Simulation summary

Q: What does revPBE give for titanium(III) nitride (space group Fm-3m) (on the lattice of HfN)?
A: The near-Fermi-level density of states (DOS, window half-width ≈ 0.2 eV) is 0.546 states/eV per atom and the average electron speed at the Fermi level is 5.777 10⁵ m/s.

Task: estimate the rev-vdW-DF2 result for GeScSbTe4 (space group R3m) (+1.6% biaxial strain in the (0001) plane, other dimensions held) (remark: doubtful).
Answer: near-Fermi-level density of states (DOS, window half-width ≈ 0.2 eV) 0.053 states/eV per atom

Q: What does RPBE give for NiCu2Al (space group Cmmm)?
A: The near-Fermi-level density of states (DOS, window half-width ≈ 0.2 eV) is 0.516 states/eV per atom and the average electron speed at the Fermi level is 4.711 10⁵ m/s.

Q: What does PBEsol give for InTe3 (space group R3m)?
A: The near-Fermi-level density of states (DOS, window half-width ≈ 0.2 eV) is 0.611 states/eV per atom and the average electron speed at the Fermi level is 5.674 10⁵ m/s.

Task: estimate the LDA result for Fe3NiB2 (space group Fmm2).
Answer: near-Fermi-level density of states (DOS, window half-width ≈ 0.2 eV) 0.831 states/eV per atom, spin polarisation in the vicinity of the Fermi level -18.98 % and largest local magnetic moment (spin contribution) 1.923 Bohr magnetons

Q: What does PBE give for BaNbS3 (space group P63/mmc)?
A: The near-Fermi-level density of states (DOS, window half-width ≈ 0.2 eV) is 0.327 states/eV per atom.

Q: What does LAK give for WGeSi (space group Cmcm) (-1% biaxial strain in the (010) plane) (remark: doubtful)?
A: The near-Fermi-level density of states (DOS, window half-width ≈ 0.2 eV) is 0.090 states/eV per atom.

Task: estimate the PBEsol result for tellurium (space group C2/m) (remark: doubtful).
Answer: near-Fermi-level density of states (DOS, window half-width ≈ 0.2 eV) 0.315 states/eV per atom

Task: estimate the PBE result for ordered MnSe0.5Te0.5 (space group P-6m2) (-3.6% uniaxial strain along [0001]) (remark: doubtful).
Answer: near-Fermi-level density of states (DOS, window half-width ≈ 0.2 eV) 0.255 states/eV per atom

Task: estimate the LDA result for La2AgCuSi2 (space group P-6m2) (-0.8% uniaxial strain along [0001]).
Answer: near-Fermi-level density of states (DOS, window half-width ≈ 0.2 eV) 0.634 states/eV per atom

Task: estimate the PBE result for TaWC2 (space group P4/mmm).
Answer: near-Fermi-level density of states (DOS, window half-width ≈ 0.2 eV) 0.400 states/eV per atom and average electron speed at the Fermi level 8.409 10⁵ m/s

Task: estimate the r2SCAN+rVV10 result for MgSn2Cd2S5 (space group Imm2).
Answer: near-Fermi-level density of states (DOS, window half-width ≈ 0.2 eV) 0.110 states/eV per atom